| Crystal | Space group | Case | Functional | Remark | Electron work function [eV] | measured |
|---|---|---|---|---|---|---|
| Zr4GeC2As (11-20) surface | P-6m2, hexagonal | t_film = 5.0 Å | HSE03 | - | 3.46 | - |
| Sr6MgAg | - | (100) film, about 9 Å thick ({110} on the underlying tetragonal axes), with In for the outermost Mg | HSE06 | - | 2.73 | - |
| AlB2-type BaGa2 (11-20) surface | P6/mmm, hexagonal | t_film = 8.7 Å | r²SCAN | - | 2.99 | - |
| Ag2CuSnTe4 | I-42m | (100) surface, 6.1 Å film | BEEF-vdW | - | 5.18 | - |
| LaNiGe (11-20) surface | P63/mmc, hexagonal | t_film = 6.2 Å | r²SCAN+rVV10 | - | 3.50 | - |
| YPd2Sn | - | (110) film, about 7 Å thick, with Ni for the outermost Pd | TASK | - | 3.01 | - |
| arsenopyrite-type RhP2 (100) surface | - | t_film = 5.3 Å | HISS | doubtful | 5.19 | - |
| Zr3TaSe8 | C2/m | sheet, 1 layer | r²SCAN+D3(BJ)-ATM | - | 5.13 | - |
| V3W6Cr2 (110) surface | C2/m, monoclinic | t_film = 12.7 Å | r²SCAN+rVV10 | - | 4.72 | - |
| TaPd6Cu5 | Cmmm | (010) surface, 17.6 Å film | GGA-PBEsol | - | 4.73 | - |
| Y3PSb2 (100) surface | I4/mmm, tetragonal | t_film = 6.3 Å | HLE17 | - | 4.48 | - |
| Hf2RuZn (110) surface | P4/mmm, tetragonal | t_film = 13.6 Å | LDA | - | 4.44 | - |
| MgSc2Pt2 (100) surface | P4/mbm, tetragonal | t_film = 3.7 Å | r²SCAN | - | 3.20 | - |
| Hf2TiMoN2 | Amm2 | (010) surface, 14.9 Å film | LDA | - | 3.96 | - |
| PtCu4 (101) surface | I4/mmm, tetragonal | t_film = 10.8 Å | GGA-PBEsol | - | 4.86 | - |
| Ta3Pd (100) surface | Cmmm, orthorhombic | t_film = 8.6 Å | HSE06 | - | 4.01 | - |
| BaIr2As2 (100) surface | I4/mmm, tetragonal | t_film = 8.1 Å | HISS+SOC | - | 3.67 | - |
| Ti4CuBi2 (101) surface | I4/mcm, tetragonal | t_film = 6.5 Å | LDA | - | 4.03 | - |
| Au2CuZn4 (0001) surface | R-3m, rhombohedral | t_film = 13.6 Å | GGA-PBEsol | - | 4.19 | - |
| Cu3Ge (100) surface | I4/mmm, tetragonal | t_film = 3.7 Å | HISS | - | 4.39 | Cu3Ge (ε1, orthorhombic, Pmmn): work function = 4.47 eV (film, epitaxial on c-plane sapphire, average, calibrated against HOPG, KPFM) |
| LaPd2Ga (10-10) surface | P63/mmc, hexagonal | t_film = 3.8 Å | vdW-DF3-opt1 | - | 3.44 | - |
| Ti2Cr2C3 | C2/m | (001) surface, 14.4 Å film | GGA-PBEsol | - | 4.17 | - |
| SrPtAuAl5 (100) surface | Imm2, orthorhombic | t_film = 4.1 Å | GGA-PBEsol | - | 3.77 | - |
| V9Cu (010) surface | Cmmm, orthorhombic | t_film = 7.9 Å | r²SCAN+rVV10 | - | 4.70 | - |
| RuB (100) surface | Immm, orthorhombic | t_film = 7.2 Å | GGA-PBEsol | - | 4.92 | - |
| Hf2Sn (001) surface | I4/mmm, tetragonal | t_film = 19.2 Å | r²SCAN+rVV10 | - | 4.03 | - |
| Pd2Ni (010) surface | Immm, orthorhombic | t_film = 9.2 Å | HISS | - | 4.66 | - |
| Sc4PdAg3 | P4/mmm | (110) surface, 7.1 Å film | HSE03 | - | 3.49 | - |
| Sc3Ir2Sn | P4/mmm | (101) surface, 9.0 Å film | r²SCAN+D3(BJ)-ATM | - | 3.52 | - |
| Ni3Cu2Ga (11-20) surface | P-3m1, trigonal | t_film = 7.9 Å | LDA | - | 5.16 | - |
| PtSeTe (010) surface | P21/m, monoclinic | t_film = 7.8 Å | GGA-PBEsol | - | 5.07 | - |
| Nb4NiAs (101) surface | P4/mcc, tetragonal | t_film = 5.8 Å | GGA-PBEsol | - | 4.05 | - |